Compound, Functional, Remark, Result
crystalline Re/Al2O3 interface, DFT-r2SCAN, a learned potential made the glass, work function of the separated electrode 4.973 eV; work per unit area to separate the interface without relaxation 1.773 J/m²
rhombohedral Sb(0001) on top of antifluorite Mg2Si(111), r2SCAN+rVV10, -, shortest film–substrate distance 2.90 Å; interfacial dipole shift 1.22 eV
tetragonal TaAs(101) on top of monoclinic B4C(010), r2SCAN+rVV10, -, shortest film–substrate distance 1.95 Å; interfacial dipole shift 0.29 eV
AlGaN2(10-10)/Ti2Ga interface, DFT-r2SCAN, -, energy per unit interface area -0.08 J/m²